Simulation summary

When the reaction Al(CH3)2* + H* → AlCH3* + CH4(g) (elimination from an adsorbed fragment; the group's CH3 leaves with the other site's H) at two bonded surface atoms (Al-H and N-Al(CH3)2) on otherwise bare AlN(101̄0) surface (1.23 nm² cell) is calculated with r2SCAN+rVV10 (remark: not checked against measurements; the surface rearranged as it relaxed), the energy of the separated products relative to the initial state is 1.19 eV, the reaction energy to the bound products, pre-desorption is 0.80 eV and the energy of desorption of the volatile reaction product is 0.39 eV.

We ran ωB97M-V//r2SCAN+rVV10 on the reaction Zr* + 4 F* + HCOOH(g) → Zr vacancy + ZrF3(HCOO)(g) + HF(g) at a top Zr atom (originally bonded to 6 F; already out on the surface, 6.4 Å from its lattice site) on fluorinated (1̄11) facet of m-ZrO₂ carrying 18.0 F per square nanometre (in a rebuilt form of the surface, 1.33 nm² cell) (remark: r2SCAN+rVV10 missed its lab check on which materials etch; the surface has many rebuilt forms, and lower ones may exist; the surface is metastable, as it has a lower form) and found that its overall reaction energy, normalised to the number of atoms removed is 2.74 eV.

When an In atom (bonded to 5 O; 3.78 Å from the defect) at an O vacancy holding one H (charge +1; as H on metal; the missing O was bonded to 1 In, 1 Ga and 1 Zn; nearest metals Ga at 1.8 Å, Zn at 2.0 Å, In at 2.2 Å, In at 3.3 Å and In at 3.7 Å) in amorphous In-Ga-Zn oxide (In:Ga:Zn = 10:1:1) is calculated with r2SCAN meta-GGA (remark: such values missed their lab check, which had only other elements; a learned potential made the glass; the structure isn't a minimum in HSE06), the QCC C_Q for In-115 is -188 MHz and the η (EFG) is 0.12.

When gaseous SiF3(OSiMe3) (name: trifluoro(trimethylsiloxy)silane) is calculated with binary-encounter-Bethe (BEB) theory on G0W0 levels//ωB97X-D3(BJ) (remark: not checked against measurements), the total EI cross section (12 eV) is 0.134 Å², the total EI cross section (15 eV) is 1.02 Å², the total EI cross section (20 eV) is 4.65 Å², the total EI cross section (30 eV) is 10.9 Å², the total EI cross section (50 eV) is 16.7 Å² and the total EI cross section (70 eV) is 18.5 Å².

When a Cl atom (bonded to Hf; one of 2 alike) of intact adsorbed HfCl4 on adsorbate-free (100) surface of Si₀.₅Ge₀.₅ with p(2×2)-ordered tilted dimers (coverage 0.82 per nm²) is calculated with r2SCAN ΔSCF on r2SCAN+rVV10 geometries (remark: not checked against measurements; one random arrangement of the alloy; less sure, as electrons probably drifted into a level that the hole pulls down), the Cl 2p3/2 XPS chemical shift referenced to the Cl atom bonded to Hf in the free HfCl₄ molecule is -2.37 eV and the Cl 2p3/2 core-level shift minus its initial-state part, relative to Cl bonded to Hf in gas-phase HfCl₄ is -1.91 eV.

When an O atom (bonded to 1 Ga and 2 Zn; 3.11 Å from the defect) at an O vacancy (charge 0; the missing O was bonded to 1 Ga and 2 Zn; nearest metals Ga at 1.5 Å, Zn at 1.6 Å, Zn at 1.7 Å, Zn at 3.5 Å and Zn at 3.6 Å) in amorphous Ga-Zn-O with Ga:Zn = 1:1 is calculated with LAK on r2SCAN geometries (remark: such values missed their lab check; a learned potential made the glass), the ¹⁷O C_Q is 4.97 MHz.

We ran r2SCAN meta-GGA on the Hᵢ-Nb_Hf complex in baddeleyite-type HfO₂ (charge 0) and found that its average Bader charge of 2 O atoms 3.0 Å from the defect center is -1.29 e, its QTAIM charge of a single Hf atom 3.2 Å away from the defect centre is 2.65 e, its QTAIM charge of a single Hf atom 3.4 Å away from the defect centre is 2.65 e, its QTAIM charge of a single O atom 3.5 Å away from the defect centre is -1.35 e, its QTAIM charge of a single Hf atom 3.6 Å away from the defect centre is 2.65 e and its average Bader charge of 2 Hf atoms 3.7 Å from the defect center is 2.65 e.

We ran HSE06 on r2SCAN geometries on an O atom (bonded to 4 Zn; 3.54 Å from the defect) at an O vacancy (charge +2; the missing O was bonded to 1 Ga and 2 Zn; nearest metals Zn at 2.2 Å, Zn at 2.3 Å, Ga at 2.7 Å, Ga at 3.1 Å and Zn at 3.3 Å) in amorphous Ga-Zn-O with Ga:Zn = 1:5 (remark: such values missed their lab check; a learned potential made the glass; includes a lasting rearrangement of the glass) and found that its ¹⁷O C_Q is 2.56 MHz.

When non-crystalline W₄₈N₁₂O₄₀ (melt-quenched, atoms at rest) is calculated with LDA + Kubo-Greenwood on PBEsol geometries (remark: the same calculation in r2SCAN missed its lab check on glasses; the true value may be far higher, owing to localization; a learned potential made the glass), the ρ(T → 0) is 404 μΩ-cm.

When a 6-layer stack of MoS₂ in AbA BcB AbA BcB CaC AbA stacking (sites lettered from the bottom, anions in capitals) is calculated with rev-vdW-DF2 (remark: not checked against measurements), the valence band maximum with respect to the top-surface vacuum level is -5.619 eV and the conduction band edge with respect to the vacuum level above the slab is -4.728 eV.

We ran DD-r2SCAN on the V_F-La_Ca complex in alpha-CaF₂ (in its lowest form at each charge) (remark: the supercell may bias an open shell's anisotropy; not checked against measurements) and found that its lower bound over defect orientations of the formation energy change per unit tensile biaxial strain in the (001) plane, charge -1, Fermi level at VBM is -165 meV/%, its biaxial strain coefficient of the defect formation energy ((001) plane, tensile positive), highest value over all orientations, charge state -1, Fermi energy at the valence-band edge is -150 meV/%, its rate of change of the formation energy with uniaxial-stress tensile strain along [110], q = -1, Fermi energy at the valence band edge, lowest value over orientations is -45 meV/% and its formation energy change per unit tensile strain under [110] uniaxial stress, highest value over orientations, q = -1, EF at the valence band maximum is -41 meV/%.

We ran ωB97M-V/C-PCM//B3LYP-D4 on the aqueous-phase H₃PO₄ attack that cleaves the Sn–O bond of the Sn-silicate model cluster SnF₃-OSi(OH)₃ (3 further explicit waters, etchant at 1 mol/L, a path on which the metal first binds the new group) (remark: this method missed its lab check; the change with temperature is unreliable; the metal has fewer neighbors than in many solids, so may react far more easily than its film; the metal may hold too few waters; ωB97M-V's barriers on metals are below measured ones; forms with a further bridge, which can be much lower, were left out) and found that its log10 of the per-bond transition state theory rate in s⁻¹ at 80 °C in 1 M etchant is 4.0 and its log10 of the per-bond transition state theory rate in s⁻¹ at 160 °C in 1 M etchant is 5.5.

We ran r2SCAN meta-GGA on a Zn atom (bonded to 4 O; 3.48 Å from the defect) at an O vacancy with one H 2.2 Å away (charge -1; as H on metal; the missing O was bonded to 2 In and 1 Zn; the metals nearest to the vacant site are In at 1.6 Å, In at 1.8 Å, Zn at 2.3 Å, In at 3.2 Å and In at 3.3 Å) in amorphous In-Zn-O with In:Zn = 1:1 (remark: not checked against measurements; a learned potential made the glass; the structure isn't a minimum in HSE06; it may ionize in a larger cell; metals trap two of the electrons, and in HSE06 such forms are almost never as stable as charge +1; without the cell's charged background, about 0.2 eV higher per unit of positive charge; with the core hole its sign may differ) and found that its initial-state Zn 1s binding energy relative to the average for zinc in the defect-free film is -0.03 eV and its defect-induced initial-state shift in the Zn 1s binding energy of the same atom is -0.20 eV.

We ran r2SCAN meta-GGA on an In atom (bonded to 5 O; 3.11 Å from the defect) at interstitial H (charge -1; as H on metal; nearest metals Ga at 1.6 Å, In at 2.4 Å, In at 3.1 Å, In at 3.3 Å and Ga at 3.6 Å) in amorphous In-Ga oxide (In:Ga = 3:1) (remark: such values missed their lab check, which had only other elements; a learned potential made the glass; usually not the lowest form at this charge; includes a lasting rearrangement of the glass; the sign means little, as η is near 1) and found that its QCC C_Q for In-115 is -206 MHz and its η (EFG) is 0.90.

We ran r2SCAN+rVV10//rev-vdW-DF2 on Al(CH3CH(CH2)CH3)3 adsorbed on Al/Sc-terminated Al3Sc(111) precovered with 2.0 (MeCp) per nm² (2.03 nm² cell) (remark: the same calculation in rev-vdW-DF2 missed its lab check on clean surfaces) and found that its adsorption energy (negative values indicate binding) is -1.41 eV.

When the gas-phase dissociative ionization e⁻ + Te(tBu)Cl → Te(tBu) + Cl⁺ + 2 e⁻ is calculated with PBE0-D3(BJ)//ωB97X-D3(BJ) (remark: not checked against measurements), the 0 K thermochemical threshold energy is 15.73 eV.